compound & symmetry & case & functional & remark & result \\
\hline
hexagonal wurtzite AlN(0001) slab between the Co-terminated (001) surfaces of two CoSi$_2$ electrodes shorted together & - & 8 cation planes thick, fluorite-type CoSi2 strained to fit the film, abrupt single-domain model & HSE06 band edges on the r2SCAN+rVV10 line-up & this method missed its lab check; an electrode reconstructed & electron barrier (interface that the polarization points away from) 3.70 eV; electron barrier (interface that the polarization points toward) 2.28 eV; hole barrier (interface that the polarization points away from) 1.93 eV; hole barrier (interface that the polarization points toward) 3.35 eV \\
anatase titanium dioxide & I4$_1$/amd & Fe$_{Ti}$ defect, charge -1, spin 5/2, about D2d symmetry, nucleus: Ti with 6 O at 1.90 to 2.00 Å, 3.03 Å from the atom with the most spin, mean of 4 alike & PBEsol on HSE06 geometries & not checked against measurements & quadrupole coupling eQVzz/h of ⁴⁷Ti -4.51 MHz \\
YAG (YAG) & - & Mg$_{Al}$ defect, on the 16a site with 6 O neighbours at a mean 1.92 Å, with the pure elements as reservoirs & rev-vdW-DF2 with HSE06 band edges & not checked against measurements & formation energy with Fermi level in mid gap 1.82 eV; most stable charge with Fermi level in mid gap -1 e \\
splitting of chemisorbed SiH$_2$I into adsorbed SiH$_2$ and an iodine adatom on Si-terminated Mo$_3$Si(110) & - & - & harmonic transition-state theory on r2SCAN+rVV10//rev-vdW-DF2 & the same calculation in rev-vdW-DF2 missed its lab check on barriers & log10 of the forward rate constant in s⁻¹ (200 °C) 10.5; log10 of the forward rate constant in s⁻¹ (300 °C) 10.9; log10 of the forward rate constant in s⁻¹ (400 °C) 11.2; log10 of the backward rate constant in s⁻¹ (300 °C, per site at unit coverages) 6.5 \\